{"compound": "Zr2Ag3", "space_group": "#129", "system": "+1% biaxial strain in the (100) plane", "method": "HSE06 hybrid DFT", "density of states within about 0.2 eV of the Fermi level [states/eV per atom]": 0.489, "energy relative to the unstrained cell [meV/atom]": 0.946, "mean in-plane stress, positive in tension [GPa]": 0.833}
{"compound": "V3Ag4", "space_group": "P6/mmm", "method": "r2SCAN+SOC", "remark": "doubtful: the average over energy may be far from the value at the Fermi level itself, and can even change the other way", "density of states within about 0.2 eV of the Fermi level [states/eV per atom]": 0.659}
{"compound": "Ca2AuB", "space_group": "#160", "system": "on the lattice of Ca2IrB", "method": "DFT (PBEsol)", "density of states within about 0.2 eV of the Fermi level [states/eV per atom]": 0.735, "Drude plasma energy (mean over directions) [eV]": 5.221, "Drude plasma energy (in the basal plane) [eV]": 6.291, "Drude plasma energy (along c) [eV]": 1.619, "resistivity times mean free path, ρλ (mean over directions) [10⁻¹⁶ Ω m²]": 10.85, "resistivity times mean free path, ρλ (in the basal plane) [10⁻¹⁶ Ω m²]": 7.595}
{"compound": "PdAuIn2", "space_group": "#164", "system": "-3% biaxial strain in the (0001) plane", "method": "HSE06 hybrid DFT", "density of states within about 0.2 eV of the Fermi level [states/eV per atom]": 0.428, "mean Fermi velocity [10⁵ m/s]": 9.367, "energy relative to the unstrained cell [meV/atom]": 5.429, "mean in-plane stress, positive in tension [GPa]": -0.935}
{"compound": "BaLa2Pt", "space_group": "#160", "method": "r2SCAN meta-GGA", "density of states within about 0.2 eV of the Fermi level [states/eV per atom]": 1.301, "mean Fermi velocity [10⁵ m/s]": 1.736}
{"compound": "CdLa3O", "space_group": "#221", "system": "+1% uniaxial strain along [110]", "method": "HSE06 hybrid DFT", "remark": "doubtful", "density of states within about 0.2 eV of the Fermi level [states/eV per atom]": 0.541}
{"compound": "L12 CrCo3", "space_group": "Pm-3m", "method": "DFT (PBEsol)", "remark": "doubtful: the cells may be in different spin or electronic states, so their differences needn't come from the stated change", "density of states within about 0.2 eV of the Fermi level [states/eV per atom]": 1.223, "mean Fermi velocity [10⁵ m/s]": 2.469, "spin polarisation near the Fermi level [%]": -28.24, "largest spin moment on one atom [μB]": 1.139}
{"compound": "Ir5Ni", "space_group": "#123", "system": "-2% biaxial strain in the (110) plane", "method": "r2SCAN meta-GGA", "density of states within about 0.2 eV of the Fermi level [states/eV per atom]": 0.902, "energy relative to the unstrained cell [meV/atom]": 21.28, "mean in-plane stress, positive in tension [GPa]": -13.18}
{"compound": "Hf2SnSe6", "space_group": "#148", "method": "rVV10", "density of states within about 0.2 eV of the Fermi level [states/eV per atom]": 0.229}
{"compound": "VMnGa", "space_group": "#107", "method": "DFT-LDA", "density of states within about 0.2 eV of the Fermi level [states/eV per atom]": 1.032, "mean Fermi velocity [10⁵ m/s]": 2.115}
{"compound": "SrCaAg2", "space_group": "#225", "method": "DFT (PBEsol)", "density of states within about 0.2 eV of the Fermi level [states/eV per atom]": 0.762, "mean Fermi velocity [10⁵ m/s]": 5.846, "shear modulus (Hill average) [GPa]": 16.24, "Young's modulus (Hill average) [GPa]": 42.50, "elastic constant C11 [GPa]": 55.31, "elastic constant C12 [GPa]": 27.76}
{"compound": "AlB2-type zirconium boride", "space_group": "#191", "system": "+1.5% shear strain between [0001] and [1-100]", "method": "SCAN", "density of states within about 0.2 eV of the Fermi level [states/eV per atom]": 0.105, "energy relative to the unstrained cell [meV/atom]": 1.856, "shear stress [GPa]": 3.891}